| formula | system | functional | remark | result |
|---|---|---|---|---|
| surface-hydroxylated α-Al2O3(0001) with bridge-bonded OH at an areal density of 15.3 nm⁻² | band of the bend of OH bonded to two Al (the 3rd highest in wavenumber of 3 such; one mode per cell) at the reacting site before the step O-H* + MoOCl4 → O-MoOCl3* + HCl, 1.4 nm² surface cell | r²SCAN+rVV10 | not checked against measurements; less sure, as it couples to atoms that were held | infrared intensity (per cell, field normal to the surface) 1.0 km/mol |
| electron-impact ion-pair formation from gas-phase GaH2(OH) yielding GaH2⁺ and OH⁻ | - | ωB97M-V//ωB97X-D3(BJ) | not checked against measurements | thermochemical threshold energy at 0 K 9.81 eV |